RPBE//PBE0-D3(BJ) predicts that the gas-phase reaction RhCp(CO)2 → RhCp(CO) + CO (remark: not checked against measurements; a ground state's spin is unsure) has a ΔHr(T = 298 K) of 214.2 kJ mol⁻¹.